Relaxed structures from a DFT study of these cases:
- a 2-atom Ag cluster on β-Si3N4(10-10) with 4.5 NH2 and 4.5 NH per nm²
- a single Ag adatom on β-Si3N4(10-10) with 4.5 NH2 and 4.5 NH per nm²
- a 3-atom Ag cluster on β-Si3N4(10-10) with 4.5 NH2 and 4.5 NH per nm²
- a 4-atom Ag cluster on β-Si3N4(10-10) with 4.5 NH2 and 4.5 NH per nm²
- a 5-atom Ag cluster on β-Si3N4(10-10) with 4.5 NH2 and 4.5 NH per nm²
- a 6-atom Ag cluster on β-Si3N4(10-10) with 4.5 NH2 and 4.5 NH per nm²

They can include metastable forms and reference structures, such as a clean host or a free molecule. Learned potentials proposed many of the starting structures, and made any amorphous part.

A slab (AgH30N54Si36, net moment 1 μB), relaxed in r2SCAN+rVV10 with the first 48 atoms held:
121
Lattice="11.5584 0 0 -1.5723 11.451 0 0 0 27.6" pbc="T T F"
H 10.956 0.417 2
H 8.768 2.326 2
H 6.58 4.234 2
H 4.391 6.142 2
H 2.203 8.051 2
H 0.014 9.96 2
H 4.838 0.961 3.159
H 2.649 2.87 3.159
H 0.461 4.778 3.159
H 9.831 6.686 3.159
H 7.642 8.595 3.159
H 5.454 10.504 3.159
Si 10.872 0.317 3.477
Si 8.683 2.225 3.477
Si 6.495 4.134 3.477
Si 4.306 6.042 3.477
Si 2.118 7.951 3.477
Si -0.071 9.859 3.477
N 5.232 0.477 3.956
N 9.247 0.663 3.975
N 3.044 2.386 3.956
N 7.058 2.571 3.975
N 0.855 4.294 3.956
N 4.87 4.48 3.975
N 10.225 6.203 3.956
N 2.681 6.388 3.975
N 8.037 8.111 3.956
N 0.493 8.297 3.975
N 5.848 10.02 3.956
N 9.863 10.205 3.975
N 0.355 1.511 4.179
N 9.725 3.42 4.179
N 7.536 5.328 4.179
N 5.348 7.237 4.179
N 3.159 9.145 4.179
N 0.971 11.054 4.179
Si 1.998 1.186 4.629
Si -0.19 3.095 4.629
Si 9.18 5.004 4.629
Si 6.991 6.912 4.629
Si 4.803 8.82 4.629
Si 2.614 10.729 4.629
Si 6.138 1.516 4.997
Si 3.95 3.425 4.997
Si 1.761 5.333 4.997
Si -0.427 7.242 4.997
Si 8.943 9.15 4.997
Si 6.754 11.059 4.997
N 7.251 0.599 5.943
N 5.066 2.512 5.942
N 2.873 4.413 5.945
N 0.685 6.322 5.949
N 10.057 8.234 5.947
N 7.867 10.143 5.945
N 2.128 1.282 6.361
N -0.082 3.166 6.354
N 9.297 5.079 6.357
N 7.114 6.99 6.358
N 4.932 8.902 6.358
N 2.746 10.822 6.363
Si 3.23 0.348 7.309
Si 1.042 2.255 7.309
Si 10.415 4.159 7.31
Si 8.232 6.069 7.313
Si 6.047 7.977 7.313
Si 3.858 9.881 7.306
Si 7.387 0.735 7.664
Si 5.19 2.65 7.665
Si 2.996 4.552 7.669
Si 0.808 6.453 7.677
Si 10.178 8.364 7.674
Si 7.99 10.273 7.671
N 9.011 0.401 8.145
N 6.821 2.307 8.133
N 4.63 4.215 8.137
N 9.621 9.941 8.145
N 2.443 6.122 8.156
N 0.252 8.027 8.156
N 4.206 1.375 8.343
N 1.973 3.322 8.27
N -0.238 5.239 8.292
N 9.126 7.156 8.3
N 6.936 9.069 8.303
N 4.754 10.977 8.306
N 0.161 1.221 8.381
N 9.53 3.129 8.387
N 7.345 5.035 8.387
N 5.157 6.94 8.378
N 2.966 8.851 8.369
N 0.768 10.755 8.358
H 4.888 0.72 8.755
Si 10.091 1.552 8.866
Si 7.898 3.455 8.859
Si 5.712 5.363 8.858
Si 3.527 7.277 8.861
Si 1.336 9.186 8.854
Si -0.856 11.092 8.859
H 5.124 10.529 9.136
H -0.051 4.922 9.232
H 9.422 6.762 9.182
H 7.269 8.648 9.161
H 1.94 3.182 9.276
N 10.053 1.279 10.566
Ag 3.402 1.758 10.566
N 7.834 3.155 10.556
N 5.647 5.072 10.554
N 3.483 7.02 10.564
N 1.302 8.936 10.56
N -0.901 10.804 10.558
H 6.914 3.329 10.948
H 0.392 9.168 10.948
H 9.164 1.528 10.986
H 4.736 5.257 10.959
H 2.589 7.282 10.969
H 9.742 10.994 10.952
H 10.807 1.707 11.09
H 8.52 3.657 11.108
H 6.353 5.541 11.107
H 4.22 7.48 11.083
H 1.995 9.479 11.066
H -0.213 11.341 11.083

A slab (AgH30N54Si36, net moment 1 μB), relaxed in r2SCAN+rVV10 with the first 48 atoms held:
121
Lattice="11.5584 0 0 -1.5723 11.451 0 0 0 27.6" pbc="T T F"
H 10.956 0.417 2
H 8.768 2.326 2
H 6.58 4.234 2
H 4.391 6.142 2
H 2.203 8.051 2
H 0.014 9.96 2
H 4.838 0.961 3.159
H 2.649 2.87 3.159
H 0.461 4.778 3.159
H 9.831 6.686 3.159
H 7.642 8.595 3.159
H 5.454 10.504 3.159
Si 10.872 0.317 3.477
Si 8.683 2.225 3.477
Si 6.495 4.134 3.477
Si 4.306 6.042 3.477
Si 2.118 7.951 3.477
Si -0.071 9.859 3.477
N 5.232 0.477 3.956
N 9.247 0.663 3.975
N 3.044 2.386 3.956
N 7.058 2.571 3.975
N 0.855 4.294 3.956
N 4.87 4.48 3.975
N 10.225 6.203 3.956
N 2.681 6.388 3.975
N 8.037 8.111 3.956
N 0.493 8.297 3.975
N 5.848 10.02 3.956
N 9.863 10.205 3.975
N 0.355 1.511 4.179
N 9.725 3.42 4.179
N 7.536 5.328 4.179
N 5.348 7.237 4.179
N 3.159 9.145 4.179
N 0.971 11.054 4.179
Si 1.998 1.186 4.629
Si -0.19 3.095 4.629
Si 9.18 5.004 4.629
Si 6.991 6.912 4.629
Si 4.803 8.82 4.629
Si 2.614 10.729 4.629
Si 6.138 1.516 4.997
Si 3.95 3.425 4.997
Si 1.761 5.333 4.997
Si -0.427 7.242 4.997
Si 8.943 9.15 4.997
Si 6.754 11.059 4.997
N 7.251 0.599 5.944
N 5.062 2.506 5.942
N 2.874 4.418 5.947
N 0.689 6.327 5.948
N 10.056 8.234 5.945
N 7.868 10.144 5.945
N 2.119 1.267 6.354
N -0.066 3.178 6.358
N 9.305 5.085 6.361
N 7.118 6.992 6.361
N 4.932 8.905 6.358
N 2.742 10.814 6.354
Si 3.241 0.348 7.305
Si 1.056 2.257 7.31
Si 10.428 4.168 7.312
Si 8.242 6.079 7.313
Si 6.055 7.992 7.309
Si 3.864 9.9 7.307
Si 7.38 0.729 7.669
Si 5.187 2.633 7.664
Si 2.996 4.545 7.672
Si 0.81 6.459 7.676
Si 10.181 8.369 7.671
Si 7.995 10.279 7.672
N 9.015 0.406 8.144
N 6.824 2.308 8.135
N 4.641 4.218 8.131
N 0.258 8.036 8.143
N 9.629 9.945 8.145
N 2.447 6.122 8.164
N 4.146 1.428 8.278
N 1.953 3.339 8.298
N -0.233 5.248 8.306
N 9.142 7.155 8.307
N 6.958 9.062 8.304
N 4.772 10.969 8.292
N 0.166 1.223 8.376
N 9.536 3.137 8.386
N 7.35 5.038 8.389
N 5.158 6.951 8.374
N 2.969 8.862 8.367
N 0.78 10.766 8.373
Si 7.9 3.454 8.841
Si 5.717 5.377 8.829
Si 3.525 7.293 8.839
Si 1.338 9.192 8.849
Si 10.097 1.556 8.856
Si -0.848 11.098 8.853
H 9.501 6.715 9.143
H 7.311 8.624 9.145
H 4.302 1.142 9.237
H 2.222 2.964 9.203
H 0.107 4.816 9.155
H 5.045 10.588 9.187
N 7.815 3.16 10.538
N 10.063 1.29 10.562
N 5.58 5.159 10.568
N 3.51 7.082 10.563
N 1.285 8.921 10.555
N -0.89 10.832 10.558
H 6.899 3.017 10.949
H 4.842 5.778 10.925
H 2.572 7.192 10.94
H 0.372 9.161 10.932
H 9.169 1.547 10.968
H 4.09 7.77 11.035
H 9.759 11.05 10.953
H 10.798 1.764 11.073
Ag 4.375 3.191 11.103
H 6.437 5.294 11.088
H 1.978 9.446 11.076
H -0.188 11.352 11.073
H 8.398 3.706 11.158

A slab (AgH30N54Si36, net moment 1 μB), relaxed in r2SCAN+rVV10 with the first 48 atoms held:
121
Lattice="11.5584 0 0 -1.5723 11.451 0 0 0 27.6" pbc="T T F"
H 10.956 0.417 2
H 8.768 2.326 2
H 6.58 4.234 2
H 4.391 6.142 2
H 2.203 8.051 2
H 0.014 9.96 2
H 4.838 0.961 3.159
H 2.649 2.87 3.159
H 0.461 4.778 3.159
H 9.831 6.686 3.159
H 7.642 8.595 3.159
H 5.454 10.504 3.159
Si 10.872 0.317 3.477
Si 8.683 2.225 3.477
Si 6.495 4.134 3.477
Si 4.306 6.042 3.477
Si 2.118 7.951 3.477
Si -0.071 9.859 3.477
N 5.232 0.477 3.956
N 9.247 0.663 3.975
N 3.044 2.386 3.956
N 7.058 2.571 3.975
N 0.855 4.294 3.956
N 4.87 4.48 3.975
N 10.225 6.203 3.956
N 2.681 6.388 3.975
N 8.037 8.111 3.956
N 0.493 8.297 3.975
N 5.848 10.02 3.956
N 9.863 10.205 3.975
N 0.355 1.511 4.179
N 9.725 3.42 4.179
N 7.536 5.328 4.179
N 5.348 7.237 4.179
N 3.159 9.145 4.179
N 0.971 11.054 4.179
Si 1.998 1.186 4.629
Si -0.19 3.095 4.629
Si 9.18 5.004 4.629
Si 6.991 6.912 4.629
Si 4.803 8.82 4.629
Si 2.614 10.729 4.629
Si 6.138 1.516 4.997
Si 3.95 3.425 4.997
Si 1.761 5.333 4.997
Si -0.427 7.242 4.997
Si 8.943 9.15 4.997
Si 6.754 11.059 4.997
N 7.25 0.595 5.945
N 5.061 2.504 5.949
N 2.874 4.416 5.947
N 0.684 6.325 5.945
N 10.056 8.233 5.943
N 7.871 10.147 5.941
N 2.115 1.263 6.358
N -0.067 3.174 6.359
N 9.309 5.087 6.358
N 7.122 7.004 6.363
N 4.932 8.917 6.361
N 2.722 10.802 6.354
Si 3.234 0.344 7.31
Si 1.051 2.254 7.313
Si 10.424 4.161 7.313
Si 8.235 6.065 7.306
Si 6.035 7.983 7.309
Si 3.847 9.891 7.309
Si 7.375 0.737 7.668
Si 5.185 2.637 7.676
Si 2.997 4.548 7.674
Si 0.809 6.457 7.672
Si 10.193 8.371 7.663
Si 7.995 10.286 7.664
N 9.009 0.399 8.136
N 2.44 6.125 8.145
N 0.258 8.035 8.146
N 9.627 9.942 8.13
N 6.821 2.306 8.154
N 4.63 4.212 8.155
N 4.141 1.423 8.289
N 1.945 3.342 8.297
N -0.247 5.254 8.302
N 9.129 7.164 8.306
N 7.015 9.007 8.341
N 4.78 10.957 8.268
N 0.165 1.22 8.39
N 9.534 3.125 8.38
N 7.344 5.035 8.369
N 5.144 6.939 8.356
N 2.966 8.858 8.381
N 0.777 10.766 8.39
H 7.707 8.35 8.738
Si 10.089 1.548 8.858
Si 7.904 3.461 8.86
Si 5.713 5.37 8.853
Si 3.521 7.277 8.859
Si 1.337 9.188 8.865
Si -0.856 11.091 8.859
H 9.495 6.72 9.14
H 4.301 1.126 9.241
H 2.218 2.964 9.194
H 0.072 4.841 9.168
H 4.726 10.835 9.276
Ag 6.165 9.368 10.523
N 10.021 1.256 10.554
N 7.853 3.203 10.562
N 5.676 5.123 10.559
N 3.474 6.992 10.558
N 1.299 8.915 10.565
N -0.924 10.787 10.555
H 4.766 5.362 10.945
H 2.56 7.2 10.949
H 9.709 10.955 10.938
H 9.104 1.431 10.952
H 6.955 3.463 10.961
H 0.405 9.161 10.978
H 10.715 1.737 11.112
H 8.584 3.664 11.088
H 6.372 5.661 11.065
H 4.168 7.529 11.076
H 2.042 9.362 11.089
H -0.251 11.299 11.112

A slab (AgH30N54Si36, net moment 1 μB), relaxed in PBEsol with the first 48 atoms held:
121
Lattice="11.5584 0 0 -1.5723 11.451 0 0 0 27.6" pbc="T T F"
H 10.956 0.417 2
H 8.768 2.326 2
H 6.58 4.234 2
H 4.391 6.142 2
H 2.203 8.051 2
H 0.014 9.96 2
H 4.838 0.961 3.159
H 2.649 2.87 3.159
H 0.461 4.778 3.159
H 9.831 6.686 3.159
H 7.642 8.595 3.159
H 5.454 10.504 3.159
Si 10.872 0.317 3.477
Si 8.683 2.225 3.477
Si 6.495 4.134 3.477
Si 4.306 6.042 3.477
Si 2.118 7.951 3.477
Si -0.071 9.859 3.477
N 5.232 0.477 3.956
N 9.247 0.663 3.975
N 3.044 2.386 3.956
N 7.058 2.571 3.975
N 0.855 4.294 3.956
N 4.87 4.48 3.975
N 10.225 6.203 3.956
N 2.681 6.388 3.975
N 8.037 8.111 3.956
N 0.493 8.297 3.975
N 5.848 10.02 3.956
N 9.863 10.205 3.975
N 0.355 1.511 4.179
N 9.725 3.42 4.179
N 7.536 5.328 4.179
N 5.348 7.237 4.179
N 3.159 9.145 4.179
N 0.971 11.054 4.179
Si 1.998 1.186 4.629
Si -0.19 3.095 4.629
Si 9.18 5.004 4.629
Si 6.991 6.912 4.629
Si 4.803 8.82 4.629
Si 2.614 10.729 4.629
Si 6.138 1.516 4.997
Si 3.95 3.425 4.997
Si 1.761 5.333 4.997
Si -0.427 7.242 4.997
Si 8.943 9.15 4.997
Si 6.754 11.059 4.997
N 5.062 2.505 5.948
N 7.253 0.603 5.95
N 2.874 4.42 5.952
N 0.691 6.33 5.954
N 10.058 8.236 5.951
N 7.87 10.146 5.951
N 2.126 1.271 6.36
N -0.06 3.181 6.365
N 9.31 5.088 6.368
N 7.122 6.993 6.369
N 4.937 8.905 6.364
N 2.749 10.818 6.36
Si 3.247 0.352 7.318
Si 1.063 2.261 7.323
Si 10.433 4.172 7.326
Si 8.246 6.082 7.329
Si 6.06 7.995 7.324
Si 3.871 9.906 7.319
Si 7.384 0.733 7.681
Si 5.193 2.638 7.675
Si 3.001 4.549 7.681
Si 0.814 6.462 7.687
Si 10.185 8.372 7.682
Si 7.997 10.281 7.684
N 6.831 2.314 8.147
N 4.648 4.227 8.131
N 9.021 0.41 8.16
N 2.453 6.127 8.179
N 0.261 8.039 8.16
N 9.632 9.948 8.16
N 4.151 1.43 8.303
N 1.956 3.344 8.329
N -0.228 5.249 8.338
N 9.151 7.152 8.339
N 6.97 9.056 8.336
N 4.785 10.963 8.322
N 0.174 1.227 8.399
N 9.543 3.142 8.412
N 7.358 5.045 8.423
N 5.167 6.955 8.403
N 2.975 8.868 8.388
N 0.788 10.77 8.396
Si 10.103 1.558 8.886
Si 7.906 3.455 8.876
Si 5.718 5.375 8.86
Si 3.531 7.299 8.866
Si 1.343 9.194 8.877
Si -0.843 11.1 8.881
H 0.211 4.745 9.114
H 9.611 6.639 9.097
H 7.425 8.544 9.098
H 5.168 10.501 9.149
H 2.31 2.914 9.193
H 4.366 1.107 9.251
N 10.062 1.29 10.599
N 7.814 3.147 10.578
N 5.529 5.151 10.602
N 3.514 7.103 10.601
N 1.279 8.927 10.59
N -0.894 10.835 10.594
H 4.756 5.788 10.913
H 0.347 9.198 10.942
H 9.149 1.585 10.974
H 6.876 2.981 10.966
H 2.561 7.259 10.963
H 9.738 11.091 10.964
H 10.792 1.8 11.103
H 6.375 5.324 11.15
H 4.108 7.805 11.055
H 1.967 9.481 11.107
H -0.192 11.38 11.103
Ag 4.473 3.168 11.168
H 8.364 3.736 11.205

A slab (AgH30N54Si36, net moment 1 μB), relaxed in rev-vdW-DF2 with the first 48 atoms held:
121
Lattice="11.5584 0 0 -1.5723 11.451 0 0 0 27.6" pbc="T T F"
H 10.956 0.417 2
H 8.768 2.326 2
H 6.58 4.234 2
H 4.391 6.142 2
H 2.203 8.051 2
H 0.014 9.96 2
H 4.838 0.961 3.159
H 2.649 2.87 3.159
H 0.461 4.778 3.159
H 9.831 6.686 3.159
H 7.642 8.595 3.159
H 5.454 10.504 3.159
Si 10.872 0.317 3.477
Si 8.683 2.225 3.477
Si 6.495 4.134 3.477
Si 4.306 6.042 3.477
Si 2.118 7.951 3.477
Si -0.071 9.859 3.477
N 5.232 0.477 3.956
N 9.247 0.663 3.975
N 3.044 2.386 3.956
N 7.058 2.571 3.975
N 0.855 4.294 3.956
N 4.87 4.48 3.975
N 10.225 6.203 3.956
N 2.681 6.388 3.975
N 8.037 8.111 3.956
N 0.493 8.297 3.975
N 5.848 10.02 3.956
N 9.863 10.205 3.975
N 0.355 1.511 4.179
N 9.725 3.42 4.179
N 7.536 5.328 4.179
N 5.348 7.237 4.179
N 3.159 9.145 4.179
N 0.971 11.054 4.179
Si 1.998 1.186 4.629
Si -0.19 3.095 4.629
Si 9.18 5.004 4.629
Si 6.991 6.912 4.629
Si 4.803 8.82 4.629
Si 2.614 10.729 4.629
Si 6.138 1.516 4.997
Si 3.95 3.425 4.997
Si 1.761 5.333 4.997
Si -0.427 7.242 4.997
Si 8.943 9.15 4.997
Si 6.754 11.059 4.997
N 7.253 0.601 5.955
N 5.064 2.507 5.952
N 2.876 4.42 5.957
N 0.691 6.329 5.959
N 10.057 8.235 5.956
N 7.869 10.145 5.956
N 2.119 1.268 6.364
N -0.066 3.179 6.369
N 9.303 5.085 6.372
N 7.117 6.992 6.372
N 4.931 8.905 6.369
N 2.741 10.816 6.364
Si 3.25 0.36 7.327
Si 1.066 2.268 7.332
Si 10.437 4.179 7.334
Si 8.249 6.089 7.337
Si 6.064 8.002 7.332
Si 3.872 9.913 7.328
Si 7.395 0.747 7.686
Si 5.202 2.65 7.679
Si 3.012 4.562 7.689
Si 0.826 6.475 7.693
Si 10.196 8.385 7.688
Si 8.009 10.295 7.689
N 4.662 4.241 8.143
N 9.035 0.429 8.163
N 6.844 2.331 8.153
N 2.468 6.144 8.187
N 0.278 8.058 8.161
N 9.648 9.967 8.163
N 4.158 1.444 8.303
N 1.964 3.356 8.325
N -0.222 5.265 8.333
N 9.152 7.171 8.334
N 6.97 9.078 8.331
N 4.784 10.985 8.318
N 0.187 1.247 8.434
N 9.556 3.161 8.443
N 5.179 6.973 8.434
N 2.988 8.887 8.424
N 0.801 10.791 8.43
N 7.37 5.063 8.452
Si 10.111 1.573 8.909
Si 7.914 3.47 8.895
Si 5.728 5.389 8.884
Si 3.54 7.312 8.894
Si 1.351 9.209 8.902
Si -0.834 11.115 8.905
H 2.222 2.992 9.246
H 0.107 4.836 9.198
H 9.503 6.732 9.187
H 7.312 8.643 9.188
H 5.041 10.611 9.23
H 4.289 1.177 9.281
N 10.053 1.282 10.622
N 7.806 3.149 10.597
N 5.55 5.146 10.63
N 3.504 7.091 10.629
N 1.27 8.913 10.613
N -0.903 10.824 10.618
H 9.14 1.541 11.01
H 6.874 2.989 10.986
H 4.794 5.771 10.973
H 2.551 7.199 10.993
H 0.339 9.151 10.974
H 9.728 11.043 10.996
H 4.081 7.786 11.113
H 10.778 1.772 11.152
H 8.37 3.709 11.236
H 6.401 5.292 11.175
H 1.952 9.449 11.156
H -0.209 11.355 11.152
Ag 4.364 3.172 11.263

A slab (Ag2H30N54Si36), relaxed in r2SCAN+rVV10 with the first 48 atoms held:
122
Lattice="11.5584 0 0 -1.5723 11.451 0 0 0 27.6" pbc="T T F"
H 10.956 0.417 2
H 8.768 2.326 2
H 6.58 4.234 2
H 4.391 6.142 2
H 2.203 8.051 2
H 0.014 9.96 2
H 4.838 0.961 3.159
H 2.649 2.87 3.159
H 0.461 4.778 3.159
H 9.831 6.686 3.159
H 7.642 8.595 3.159
H 5.454 10.504 3.159
Si 10.872 0.317 3.477
Si 8.683 2.225 3.477
Si 6.495 4.134 3.477
Si 4.306 6.042 3.477
Si 2.118 7.951 3.477
Si -0.071 9.859 3.477
N 5.232 0.477 3.956
N 9.247 0.663 3.975
N 3.044 2.386 3.956
N 7.058 2.571 3.975
N 0.855 4.294 3.956
N 4.87 4.48 3.975
N 10.225 6.203 3.956
N 2.681 6.388 3.975
N 8.037 8.111 3.956
N 0.493 8.297 3.975
N 5.848 10.02 3.956
N 9.863 10.205 3.975
N 0.355 1.511 4.179
N 9.725 3.42 4.179
N 7.536 5.328 4.179
N 5.348 7.237 4.179
N 3.159 9.145 4.179
N 0.971 11.054 4.179
Si 1.998 1.186 4.629
Si -0.19 3.095 4.629
Si 9.18 5.004 4.629
Si 6.991 6.912 4.629
Si 4.803 8.82 4.629
Si 2.614 10.729 4.629
Si 6.138 1.516 4.997
Si 3.95 3.425 4.997
Si 1.761 5.333 4.997
Si -0.427 7.242 4.997
Si 8.943 9.15 4.997
Si 6.754 11.059 4.997
N 7.253 0.6 5.941
N 5.066 2.509 5.946
N 10.058 8.228 5.946
N 7.87 10.138 5.938
N 2.881 4.425 5.954
N 0.695 6.33 5.955
N 2.112 1.278 6.361
N -0.076 3.18 6.363
N 9.299 5.096 6.36
N 7.106 6.998 6.353
N 4.906 8.9 6.35
N 2.723 10.82 6.355
Si 3.238 0.365 7.312
Si 1.054 2.276 7.319
Si 10.426 4.187 7.317
Si 8.239 6.098 7.31
Si 6.051 8.003 7.3
Si 3.858 9.911 7.3
Si 7.386 0.727 7.662
Si 5.193 2.636 7.668
Si 3.011 4.564 7.684
Si 0.831 6.471 7.687
Si 10.191 8.372 7.669
Si 7.997 10.277 7.658
N 9.034 0.418 8.118
N 6.834 2.306 8.143
N 9.638 9.956 8.12
N 4.654 4.213 8.152
N 2.474 6.146 8.192
N 0.27 8.053 8.154
N 4.148 1.435 8.306
N 1.973 3.346 8.297
N -0.206 5.251 8.286
N 9.154 7.164 8.278
N 6.959 9.074 8.262
N 4.76 10.986 8.278
N 0.164 1.248 8.415
N 9.523 3.162 8.405
N 7.345 5.072 8.398
N 5.16 6.971 8.376
N 2.957 8.892 8.371
N 0.771 10.799 8.399
Si 7.877 3.49 8.84
Si 5.698 5.404 8.841
Si -0.868 11.106 8.846
Si 10.082 1.58 8.852
Si 3.543 7.347 8.868
Si 1.332 9.22 8.856
H 4.482 0.995 9.154
H 2.231 2.969 9.198
H -0.079 4.974 9.248
H 4.931 10.691 9.242
H 9.056 7.079 9.278
H 6.787 9.069 9.268
N -1.015 10.79 10.537
N 9.915 1.368 10.596
N 7.731 3.249 10.55
N 5.455 5.288 10.554
N 3.591 7.394 10.618
N 1.301 8.987 10.572
H 7.04 2.6 10.896
H 5.473 4.354 10.935
H 9.623 10.584 10.904
H 9.32 2.11 10.969
H 3.953 6.52 10.994
H 2.676 7.622 11.003
H 0.378 9.159 10.953
H 10.795 1.348 11.093
H 6.034 5.891 11.128
H 1.958 9.582 11.069
Ag 6.851 10.997 11.146
H 7.862 4.018 11.188
Ag 5.108 9.077 11.174
H -0.469 11.315 11.205

A slab (Ag2H30N54Si36), relaxed in r2SCAN+rVV10 with the first 48 atoms held:
122
Lattice="11.5584 0 0 -1.5723 11.451 0 0 0 27.6" pbc="T T F"
H 10.956 0.417 2
H 8.768 2.326 2
H 6.58 4.234 2
H 4.391 6.142 2
H 2.203 8.051 2
H 0.014 9.96 2
H 4.838 0.961 3.159
H 2.649 2.87 3.159
H 0.461 4.778 3.159
H 9.831 6.686 3.159
H 7.642 8.595 3.159
H 5.454 10.504 3.159
Si 10.872 0.317 3.477
Si 8.683 2.225 3.477
Si 6.495 4.134 3.477
Si 4.306 6.042 3.477
Si 2.118 7.951 3.477
Si -0.071 9.859 3.477
N 5.232 0.477 3.956
N 9.247 0.663 3.975
N 3.044 2.386 3.956
N 7.058 2.571 3.975
N 0.855 4.294 3.956
N 4.87 4.48 3.975
N 10.225 6.203 3.956
N 2.681 6.388 3.975
N 8.037 8.111 3.956
N 0.493 8.297 3.975
N 5.848 10.02 3.956
N 9.863 10.205 3.975
N 0.355 1.511 4.179
N 9.725 3.42 4.179
N 7.536 5.328 4.179
N 5.348 7.237 4.179
N 3.159 9.145 4.179
N 0.971 11.054 4.179
Si 1.998 1.186 4.629
Si -0.19 3.095 4.629
Si 9.18 5.004 4.629
Si 6.991 6.912 4.629
Si 4.803 8.82 4.629
Si 2.614 10.729 4.629
Si 6.138 1.516 4.997
Si 3.95 3.425 4.997
Si 1.761 5.333 4.997
Si -0.427 7.242 4.997
Si 8.943 9.15 4.997
Si 6.754 11.059 4.997
N 2.875 4.41 5.945
N 0.687 6.32 5.937
N 10.057 8.233 5.941
N 7.87 10.143 5.945
N 7.258 0.609 5.954
N 5.072 2.513 5.955
N 2.119 1.276 6.36
N -0.073 3.182 6.353
N 9.284 5.082 6.35
N 7.101 7.003 6.356
N 4.919 8.912 6.362
N 2.73 10.813 6.364
Si 3.245 0.368 7.318
Si 1.059 2.279 7.309
Si 10.428 4.184 7.3
Si 8.235 6.092 7.3
Si 6.042 7.998 7.312
Si 3.859 9.908 7.32
Si 7.387 0.745 7.684
Si 5.207 2.653 7.686
Si 3.009 4.554 7.668
Si 0.815 6.458 7.657
Si 10.19 8.359 7.662
Si 7.997 10.268 7.668
N 2.456 6.137 8.116
N 0.279 8.049 8.116
N 9.638 9.937 8.142
N 9.03 0.394 8.152
N 6.85 2.326 8.191
N 4.646 4.234 8.153
N 4.173 1.43 8.289
N 1.975 3.344 8.276
N -0.223 5.256 8.262
N 9.135 7.169 8.279
N 6.952 9.067 8.31
N 4.779 10.976 8.301
N 0.164 1.252 8.395
N 9.537 3.151 8.374
N 7.333 5.072 8.369
N 5.147 6.979 8.396
N 2.968 8.879 8.413
N 0.769 10.792 8.402
Si 10.075 1.584 8.839
Si 3.508 7.286 8.844
Si -0.877 11.121 8.838
Si 7.92 3.528 8.867
Si 5.709 5.401 8.855
Si 1.328 9.211 8.851
H 7.323 8.602 9.13
H 4.361 1.108 9.227
H 9.319 6.864 9.239
H 5.086 10.563 9.171
H 1.938 3.207 9.275
H -0.388 5.245 9.269
N 3.357 6.966 10.534
N -1.024 10.883 10.549
N 9.835 1.472 10.553
N 7.968 3.574 10.617
N 5.679 5.172 10.571
N 1.155 9 10.595
H 9.855 0.54 10.939
H 2.434 6.753 10.892
H 9.847 10.231 10.896
H 8.335 2.702 10.992
H 7.054 3.8 11.005
H 4.758 5.353 10.953
H 0.559 9.744 10.963
H 10.412 2.081 11.123
H 6.342 5.763 11.064
Ag -0.333 7.184 11.139
H 2.033 8.98 11.097
H 0.674 0.204 11.184
Ag 9.484 5.263 11.168
H 3.888 7.502 11.206
